{"formula": "marcasite-type FeSe2", "sg": "No. 58", "case": "evaluated at temperature T = 300 K", "xc": "r²SCAN", "median mean free path of heat-carrying phonons [nm]": 48, "median vg of heat-carrying phonons [km s⁻¹]": 3.0, "median relaxation time of heat-carrying phonons [ps]": 16}
{"formula": "BaAl2TeO6", "sg": "No. 15", "case": "evaluated at temperature T = 300 K", "xc": "r²SCAN", "median mean free path of heat-carrying phonons [nm]": 19, "median vg of heat-carrying phonons [km s⁻¹]": 2.7, "median relaxation time of heat-carrying phonons [ps]": 7.6}
{"formula": "FeSbO2F2", "sg": "No. 15", "case": "evaluated at temperature T = 300 K", "xc": "r2SCAN+U", "median mean free path of heat-carrying phonons [nm]": 30, "median vg of heat-carrying phonons [km s⁻¹]": 2.7, "median relaxation time of heat-carrying phonons [ps]": 11}
{"formula": "LaSeF", "sg": "No. 194", "case": "evaluated at temperature T = 300 K", "xc": "r²SCAN", "median mean free path of heat-carrying phonons [nm]": 19, "median vg of heat-carrying phonons [km s⁻¹]": 2.2, "median relaxation time of heat-carrying phonons [ps]": 9.2}
{"formula": "CrSiAsO", "sg": "Pmc21", "case": "at 300 K", "xc": "r²SCAN", "median mean free path of heat-carrying phonons [nm]": 19, "median vg of heat-carrying phonons [km s⁻¹]": 2.9, "median relaxation time of heat-carrying phonons [ps]": 6.3}
{"formula": "SrCa3Te4", "sg": "No. 65", "case": "evaluated at temperature T = 300 K", "xc": "r2SCAN+rVV10", "median mean free path of heat-carrying phonons [nm]": 50, "median vg of heat-carrying phonons [km s⁻¹]": 2.0, "median relaxation time of heat-carrying phonons [ps]": 23}
{"formula": "Cd4ZnTe5", "sg": "No. 160", "case": "evaluated at temperature T = 300 K", "xc": "r2SCAN+rVV10", "median mean free path of heat-carrying phonons [nm]": 110, "median vg of heat-carrying phonons [km s⁻¹]": 1.6, "median relaxation time of heat-carrying phonons [ps]": 55}
{"formula": "BiRuS", "sg": "P21/c", "case": "at 300 K", "xc": "r²SCAN", "median mean free path of heat-carrying phonons [nm]": 270, "median vg of heat-carrying phonons [km s⁻¹]": 2.7, "median relaxation time of heat-carrying phonons [ps]": 84}
{"formula": "Rb2Pt3S4", "sg": "Fmmm", "case": "at 600 K", "xc": "r2SCAN+rVV10", "median mean free path of heat-carrying phonons [nm]": 5.2, "median vg of heat-carrying phonons [km s⁻¹]": 1.5, "median relaxation time of heat-carrying phonons [ps]": 3.5}
{"formula": "AgMnCr4S8", "sg": "No. 216", "case": "evaluated at temperature T = 600 K", "xc": "r²SCAN", "median mean free path of heat-carrying phonons [nm]": 53, "median vg of heat-carrying phonons [km s⁻¹]": 2.5, "median relaxation time of heat-carrying phonons [ps]": 20}
{"formula": "kyawthuite (BiSbO4)", "case": "evaluated at temperature T = 300 K", "xc": "r²SCAN", "median mean free path of heat-carrying phonons [nm]": 40, "median vg of heat-carrying phonons [km s⁻¹]": 2.4, "median relaxation time of heat-carrying phonons [ps]": 16}
{"formula": "LiCdBO3", "sg": "No. 2", "case": "evaluated at temperature T = 600 K", "xc": "r²SCAN", "median mean free path of heat-carrying phonons [nm]": 31, "median vg of heat-carrying phonons [km s⁻¹]": 2.7, "median relaxation time of heat-carrying phonons [ps]": 10}
{"formula": "MgTi2O5", "sg": "C2/c", "case": "at 600 K", "xc": "r²SCAN", "median mean free path of heat-carrying phonons [nm]": 12, "median vg of heat-carrying phonons [km s⁻¹]": 4.2, "median relaxation time of heat-carrying phonons [ps]": 2.2}
{"formula": "Ga2Te2S", "sg": "No. 9", "case": "evaluated at temperature T = 600 K", "xc": "r2SCAN+rVV10", "median mean free path of heat-carrying phonons [nm]": 27, "median vg of heat-carrying phonons [km s⁻¹]": 1.7, "median relaxation time of heat-carrying phonons [ps]": 14}
{"formula": "InGeAsS", "sg": "No. 156", "case": "evaluated at temperature T = 600 K", "xc": "r2SCAN+rVV10", "median mean free path of heat-carrying phonons [nm]": 32, "median vg of heat-carrying phonons [km s⁻¹]": 2.1, "median relaxation time of heat-carrying phonons [ps]": 14}
{"formula": "Ca2PtRhO6", "sg": "C2/m", "case": "at 300 K", "xc": "r²SCAN", "median mean free path of heat-carrying phonons [nm]": 38, "median vg of heat-carrying phonons [km s⁻¹]": 3.3, "median relaxation time of heat-carrying phonons [ps]": 12}
{"formula": "ZnMnTeSe", "sg": "No. 160", "case": "evaluated at temperature T = 300 K", "xc": "r2SCAN+rVV10", "median mean free path of heat-carrying phonons [nm]": 140, "median vg of heat-carrying phonons [km s⁻¹]": 2.0, "median relaxation time of heat-carrying phonons [ps]": 78}
{"formula": "CuFeF6", "sg": "No. 148", "case": "evaluated at temperature T = 300 K", "xc": "r2SCAN+U", "median mean free path of heat-carrying phonons [nm]": 18, "median vg of heat-carrying phonons [km s⁻¹]": 3.1, "median relaxation time of heat-carrying phonons [ps]": 5.9}
{"formula": "Gd2WO6", "sg": "No. 19", "case": "evaluated at temperature T = 600 K", "xc": "r²SCAN", "median mean free path of heat-carrying phonons [nm]": 22, "median vg of heat-carrying phonons [km s⁻¹]": 2.4, "median relaxation time of heat-carrying phonons [ps]": 8.2}
{"formula": "Cd5Te4Se", "sg": "P3m1", "case": "at 300 K", "xc": "r2SCAN+rVV10", "median mean free path of heat-carrying phonons [nm]": 77, "median vg of heat-carrying phonons [km s⁻¹]": 1.4, "median relaxation time of heat-carrying phonons [ps]": 56}
{"formula": "MgCdZn2Se4", "sg": "No. 121", "case": "evaluated at temperature T = 300 K", "xc": "r2SCAN+rVV10", "median mean free path of heat-carrying phonons [nm]": 110, "median vg of heat-carrying phonons [km s⁻¹]": 2.0, "median relaxation time of heat-carrying phonons [ps]": 52}
{"formula": "Au2SeS", "sg": "No. 8", "case": "evaluated at temperature T = 300 K", "xc": "r2SCAN+rVV10", "median mean free path of heat-carrying phonons [nm]": 40, "median vg of heat-carrying phonons [km s⁻¹]": 1.5, "median relaxation time of heat-carrying phonons [ps]": 30}
{"formula": "AgSn2As3", "sg": "No. 9", "case": "evaluated at temperature T = 300 K", "xc": "r2SCAN+rVV10", "median mean free path of heat-carrying phonons [nm]": 110, "median vg of heat-carrying phonons [km s⁻¹]": 1.8, "median relaxation time of heat-carrying phonons [ps]": 54}
{"formula": "Cs2Pt3S4", "sg": "Fmmm", "case": "at 300 K", "xc": "r2SCAN+rVV10", "median mean free path of heat-carrying phonons [nm]": 17, "median vg of heat-carrying phonons [km s⁻¹]": 1.5, "median relaxation time of heat-carrying phonons [ps]": 12}